NaLi2TaO4 (space group #12) by r2SCAN+D3(BJ)-ATM (remark: doubtful: the cell and its end members may not have kept one structure) -> mixing energy relative to Li3TaO4 and Na3TaO4 in the C2/m structure 32.38 meV atom⁻¹
Na2LiTaO4 (space group #8) by PBEsol (remark: doubtful: the cell and its end members may not have kept one structure) -> mixing energy relative to Li3TaO4 and Na3TaO4 in the C2/m structure 23.82 meV atom⁻¹